{"compound": "(010)-oriented Ga2InP2As surface", "space_group": "Imm2", "system": "6.0 Å film", "method": "LDA", "vacuum work function [eV]": 5.27}
{"compound": "(11-20)-oriented InBP2 surface", "space_group": "P3m1", "system": "5.4 Å film", "method": "PBEsol", "vacuum work function [eV]": 5.03}
{"compound": "(001)-oriented CaBi2 surface", "space_group": "Cmcm", "system": "4.5 Å film", "method": "r2SCAN", "vacuum work function [eV]": 3.98}
{"compound": "(100)-oriented Ni3Sn2 surface", "space_group": "Pnma", "system": "7.1 Å film", "method": "r2SCAN", "vacuum work function [eV]": 4.61}